Calculated properties

Task: estimate the LDA result for wurtzite GaN with 8.33% Lu on the cation sublattice ((0001)-oriented film at -3% biaxial strain, single Ga44Lu4N48 special quasirandom structure) (remark: not checked against measurements).
Answer: static relative permittivity εr normal to c at constant strain 9.44 and low-frequency dielectric constant for E ∥ c, clamped cell 10.73

Q: What does r2SCAN+rVV10 give for wurtzite GaN with 41.7% Sc on the cation sublattice ((0001)-oriented film at +2% biaxial strain, single Ga28Sc20N48 special quasirandom structure) (remark: not checked against measurements)?
A: The static relative permittivity εr normal to c at constant strain is 11.32 and the low-frequency dielectric constant for E ∥ c, clamped cell is 15.99.

Task: estimate the PBEsol result for wurtzite AlN with In on 16.7% of the cation sites (stress-free, one quasi-random Al40In8N48 cell).
Answer: static relative permittivity εr normal to c at constant strain 8.95 and low-frequency dielectric constant for E ∥ c, clamped cell 10.43

Task: estimate the HSE06 result for wurtzite GaN co-doped with Be (12.5% of cation sites) and Si (12.5% of cation sites) (fully relaxed, single Ga36Be6Si6N48 SQS) (remark: not checked against measurements).
Answer: static relative permittivity εr normal to c at constant strain 9.59 and low-frequency dielectric constant for E ∥ c, clamped cell 10.95

Task: estimate the HSE06 result for wurtzite AlN with Y on 8.33% of the cation sites, with the dopants filling whole columns along c (stress-free, Al44Y4N48 cell).
Answer: static relative permittivity εr normal to c at constant strain 8.45 and low-frequency dielectric constant for E ∥ c, clamped cell 9.89

Task: estimate the r2SCAN+rVV10 result for wurtzite-structure ZnO with an overall cation-site Mg fraction of 50% and the dopants filling adjacent cation layers along c in turn (Zn24Mg24O48 periodic cell, no epitaxial constraint, relaxed lattice) (remark: not checked against measurements).
Answer: static relative permittivity εr normal to c at constant strain 6.90 and low-frequency dielectric constant for E ∥ c, clamped cell 7.59

Task: estimate the r²SCAN result for wurtzite Al0.67Sc0.33N with B on 16.7% of the cation sites ((0001) film at -1% biaxial strain, one quasi-random Al24Sc16B8N48 cell) (remark: not checked against measurements).
Answer: static relative permittivity εr normal to c at constant strain 11.08 and low-frequency dielectric constant for E ∥ c, clamped cell 15.96

Q: What does LDA give for wurtzite GaN co-doped with Ca (16.7% of cation sites) and Hf (16.7% of cation sites) ((0001)-oriented film at -2% biaxial strain, single Ga32Ca8Hf8N48 special quasirandom structure) (remark: not checked against measurements)?
A: The static relative permittivity εr normal to c at constant strain is 11.14 and the low-frequency dielectric constant for E ∥ c, clamped cell is 12.77.

Task: estimate the r2SCAN+rVV10 result for Ca-substituted wurtzite GaN, 12.5% on cation sites, with 4.17% of N sites vacant to compensate (fully relaxed, single Ga42Ca6N46 SQS) (remark: not checked against measurements; the gap is narrow, which makes responses unsure).
Answer: static relative permittivity εr normal to c at constant strain 11.52 and low-frequency dielectric constant for E ∥ c, clamped cell 14.78

Q: What does PBEsol give for wurtzite AlN co-doped with Zn (8.33% of cation sites) and Si (8.33% of cation sites) ((0001)-oriented film at +2% biaxial strain, single Al40Zn4Si4N48 special quasirandom structure) (remark: not checked against measurements)?
A: The static relative permittivity εr normal to c at constant strain is 9.09 and the low-frequency dielectric constant for E ∥ c, clamped cell is 10.72.

Task: estimate the PBEsol result for wurtzite AlN with B on 16.7% of the cation sites, with the dopants filling adjacent basal planes in turn (stress-free, Al40B8N48 cell).
Answer: static relative permittivity εr normal to c at constant strain 9.06 and low-frequency dielectric constant for E ∥ c, clamped cell 10.14

Q: What does r²SCAN give for wurtzite AlN with 8.33% Sc on the cation sublattice ((0001)-oriented film at +1% biaxial strain, single Al44Sc4N48 special quasirandom structure) (remark: not checked against measurements)?
A: The static relative permittivity εr normal to c at constant strain is 8.37 and the low-frequency dielectric constant for E ∥ c, clamped cell is 10.31.

Task: estimate the PBEsol result for wurtzite Al0.75Sc0.25N with 4.17% La on the cation sublattice (fully relaxed, single Al34Sc12La2N48 SQS).
Answer: static relative permittivity εr normal to c at constant strain 10.54 and low-frequency dielectric constant for E ∥ c, clamped cell 13.87

Task: estimate the PBEsol result for wurtzite ZnO co-doped with Li (25% of cation sites) and Al (25% of cation sites) (fully relaxed, single Zn24Li12Al12O48 SQS) (remark: not checked against measurements).
Answer: static relative permittivity εr normal to c at constant strain 8.95 and low-frequency dielectric constant for E ∥ c, clamped cell 9.45

Q: What does LDA give for wurtzite-type AlN with indium on 25% of the cation sites, segregated to every second (0001) plane (Al36In12N48 periodic cell, no epitaxial constraint, relaxed lattice)?
A: The static relative permittivity εr normal to c at constant strain is 9.13 and the low-frequency dielectric constant for E ∥ c, clamped cell is 10.10.

Task: estimate the PBEsol result for wurtzite Al0.75Sc0.25N with Zn on 2.08% of the cation sites and Si on 2.08% of the cation sites (stress-free, one quasi-random Al34Sc12SiZnN48 cell).
Answer: static relative permittivity εr normal to c at constant strain 9.69 and low-frequency dielectric constant for E ∥ c, clamped cell 12.78

Task: estimate the LDA result for wurtzite ZnO with Mg on 16.7% of the cation sites ((0001) film at -3% biaxial strain, one quasi-random Zn40Mg8O48 cell) (remark: not checked against measurements).
Answer: static relative permittivity εr normal to c at constant strain 8.05 and low-frequency dielectric constant for E ∥ c, clamped cell 8.55

Task: estimate the LDA result for wurtzite AlN co-doped with B (8.33% of cation sites) and Gd (8.33% of cation sites) (fully relaxed, single Al40B4Gd4N48 SQS).
Answer: static relative permittivity εr normal to c at constant strain 9.72 and low-frequency dielectric constant for E ∥ c, clamped cell 11.34

Task: estimate the r²SCAN result for wurtzite Al0.75Sc0.25N with 8.33% Y on the cation sublattice ((0001)-oriented film at 0% biaxial strain, single Al32Sc12Y4N48 special quasirandom structure) (remark: not checked against measurements).
Answer: static relative permittivity εr normal to c at constant strain 9.75 and low-frequency dielectric constant for E ∥ c, clamped cell 13.32

Task: estimate the PBEsol result for wurtzite AlN co-doped with Ca (4.17% of cation sites) and Ta (2.08% of cation sites) (fully relaxed, single Al45Ca2TaN48 SQS).
Answer: static relative permittivity εr normal to c at constant strain 8.69 and low-frequency dielectric constant for E ∥ c, clamped cell 10.52

Q: What does LDA give for wurtzite AlN co-doped with In (12.5% of cation sites) and La (12.5% of cation sites) (fully relaxed, single Al36In6La6N48 SQS)?
A: The static relative permittivity εr normal to c at constant strain is 11.41 and the low-frequency dielectric constant for E ∥ c, clamped cell is 13.67.

Task: estimate the r2SCAN+rVV10 result for wurtzite ZnO with 66.7% Mg on the cation sublattice ((0001)-oriented film at 0% biaxial strain, single Mg32Zn16O48 special quasirandom structure) (remark: not checked against measurements).
Answer: static relative permittivity εr normal to c at constant strain 6.17 and low-frequency dielectric constant for E ∥ c, clamped cell 7.36

Task: estimate the r2SCAN+rVV10 result for wurtzite Al0.67Sc0.33N with 16.7% Y on the cation sublattice ((0001)-oriented film at -3% biaxial strain, single Al24Sc16Y8N48 special quasirandom structure) (remark: not checked against measurements).
Answer: static relative permittivity εr normal to c at constant strain 10.50 and low-frequency dielectric constant for E ∥ c, clamped cell 13.38

Q: What does r²SCAN give for wurtzite AlN with La on 33.3% of the cation sites ((0001) film at -2% biaxial strain, one quasi-random Al32La16N48 cell) (remark: not checked against measurements)?
A: The static relative permittivity εr normal to c at constant strain is 15.64 and the low-frequency dielectric constant for E ∥ c, clamped cell is 17.81.

Q: What does LDA give for wurtzite AlN co-doped with Zn (4.17% of cation sites) and Si (4.17% of cation sites) (fully relaxed, single Al44Zn2Si2N48 SQS)?
A: The static relative permittivity εr normal to c at constant strain is 8.21 and the low-frequency dielectric constant for E ∥ c, clamped cell is 9.67.

Q: What does r2SCAN+rVV10 give for wurtzite GaN co-doped with Sr (12.5% of cation sites) and Ge (12.5% of cation sites) (fully relaxed, single Ga36Sr6Ge6N48 SQS) (remark: not checked against measurements)?
A: The static relative permittivity εr normal to c at constant strain is 11.10 and the low-frequency dielectric constant for E ∥ c, clamped cell is 11.89.

Task: estimate the LDA result for Be-substituted wurtzite AlN, 12.5% on cation sites, with 4.17% of N sites vacant to compensate (fully relaxed, single Al42Be6N46 SQS).
Answer: static relative permittivity εr normal to c at constant strain 8.01 and low-frequency dielectric constant for E ∥ c, clamped cell 9.68

Task: estimate the r2SCAN+rVV10 result for wurtzite AlN co-doped with Ga (16.7% of cation sites) and Y (16.7% of cation sites) (fully relaxed, single Al32Ga8Y8N48 SQS).
Answer: static relative permittivity εr normal to c at constant strain 9.52 and low-frequency dielectric constant for E ∥ c, clamped cell 11.47

Q: What does r²SCAN give for wurtzite Al0.75Sc0.25N with 8.33% B on the cation sublattice ((0001)-oriented film at +2% biaxial strain, single Al32Sc12B4N48 special quasirandom structure) (remark: not checked against measurements)?
A: The static relative permittivity εr normal to c at constant strain is 9.95 and the low-frequency dielectric constant for E ∥ c, clamped cell is 13.39.

Q: What does r²SCAN give for wurtzite AlN with Gd on 8.33% of the cation sites ((0001) film at -1% biaxial strain, one quasi-random Al44Gd4N48 cell) (remark: not checked against measurements)?
A: The static relative permittivity εr normal to c at constant strain is 8.45 and the low-frequency dielectric constant for E ∥ c, clamped cell is 10.11.

Q: What does r2SCAN+rVV10 give for wurtzite GaN with 16.7% Gd on the cation sublattice ((0001)-oriented film at +1% biaxial strain, single Ga40Gd8N48 special quasirandom structure) (remark: not checked against measurements)?
A: The static relative permittivity εr normal to c at constant strain is 11.11 and the low-frequency dielectric constant for E ∥ c, clamped cell is 12.99.

Task: estimate the LDA result for wurtzite AlN with Ca on 16.7% of the cation sites and Zr on 16.7% of the cation sites ((0001) film at -3% biaxial strain, one quasi-random Al32Ca8Zr8N48 cell) (remark: not checked against measurements).
Answer: static relative permittivity εr normal to c at constant strain 10.82 and low-frequency dielectric constant for E ∥ c, clamped cell 12.42